DFT results

[r2SCAN+rVV10] trigonal Li2PbF6 (lithium hexafluoroplumbate) [P-31m]: heat of formation = -2.67 eV per atom